Calculated properties

We ran optPBE-vdW on MoIrGeSi (Cmmm, No. 65) and found that its calculated band gap is 0.0 eV. When GaAlPAs (R3m, No. 160) is calculated with r2SCAN (remark: without LO-TO splitting), the highest-frequency Γ mode without LO–TO splitting is 428 cm^-1. We ran PBEsol on PtGe2 (Fm-3m) and found that its formation energy from the elements is -0.4 eV atom⁻¹. We ran rSCAN on HfRhP (F4̄3m, No. 216) and found that its directionally averaged hole effective mass (harmonic mean) is 0.291 m₀. We ran rVV10 on Ti₂NbTe₂ (I4/mmm, No. 139) and found that its formation energy from the elements is -0.5 eV atom⁻¹. When Fe₂PtPd (P4/mmm, No. 123) is calculated with r2SCAN+rVV10, the density of states within about 0.2 eV of the Fermi energy is 0.617 states/eV per atom, the average v_F is 4.694 10⁵ m/s, the spin polarization around the Fermi energy is -60.65 % and the maximum local spin moment is 3.239 μB. We ran LDA on potassium hexafluoroaurate (R3̄m, No. 166) and found that its frequency of the lowest Γ-point optical mode (negative values denote imaginary frequencies) is -66.92 cm^-1. We ran LDA on Ag₂CdSiSSe₃ (Cm, No. 8) (+2% (001) biaxial strain) and found that its mean atomic volume is 24 Å^3/atom. When Cu₃AuI₄ (P4̄3m, No. 215) is calculated with HSE06 (remark: doubtful: it includes the strain energy of another functional's geometry), the CuI–AuI mixing energy (F4̄3m endmembers as reference) is 4.132 meV/atom. When InGaTeS₂ (Cmc2₁, No. 36) is calculated with r2SCAN+D3(BJ), the mean bond length at the S site for 2-fold coordination is 2.433 Å. When Hf₃C₂N (P3̄m1, No. 164) is calculated with r2SCAN, the lattice parameter a is 3.258 Å, the cell length c is 7.978 Å, the crystal density is 12.99 g/cm^3 and the mean nearest-neighbour distance is 2.281 Å. We ran PBEsol on BaMg2Se3 (Immm) and found that its maximum zone-centre phonon frequency ω_max of the modelled cell is 285.2 cm^-1.